Simulation summary

Crystal  System  Functional  Result
[Mn(C3H4N2)2(H2O)4]2+ cation in aqueous media  octahedral, sextet, ligand bound by 2 ring N, protonated at ring N ×2; ligand, in any protonation state: imidazole  ωB97M-V/SMD//B3LYP-D4 with no outer waters  IAO charge on Mn 1.44 e; mean intrinsic atomic orbital charge per imidazole ligand 0.12 e; average IAO charge per water ligand 0.08 e; IAO partial charge of the most positively charged hydrogen atom 0.431 e; atomic spin population of manganese 4.80
aqueous [Mn(C4H4O6)(H2O)4]⁺ ion  octahedral, quintet, ligand bound by 1 alcohol O and 1 carboxyl O, protonated at alcohol O and carboxyl O; ligand, in any protonation state: L-tartrate  ωB97M-V/SMD//B3LYP-D4 with no outer waters  IAO charge on Mn 1.67 e; summed intrinsic-atomic-orbital charge over the L-tartrate ligand -1.11 e; average IAO charge per water ligand 0.11 e; IAO partial charge of the most positively charged hydrogen atom 0.450 e; atomic spin population of manganese 3.88